Calculated properties

1. Pd6NiAg in P4/mmm, neutral Pd vacancy (next to 4 Ag and 8 Pd), 32-atom cell, from the pure elements: HSE (remark: doubtful: it includes the strain energy of another functional's geometry) ΔEf 0.38 eV
2. Cu₁₂Sr in C2/m, No. 12, neutral V_{Cu} (14-fold site), 26-atom cell, Cu-rich growth conditions: r²SCAN ΔEf 0.82 eV
3. Ga4PAs2Sb in Amm2, neutral P vacancy, 32-atom cell, from the pure elements: r2SCAN+SOC (remark: doubtful: it includes the strain energy of another functional's geometry) ΔEf 3.76 eV
4. Al₃GaMg₂O₈ in R3m, No. 160, neutral V_{Mg} (6-fold site), 56-atom simulation cell, with respect to the elemental phases: MACE-MPA-0+D3(BJ) (machine-learned potential) ΔEf 8.19 eV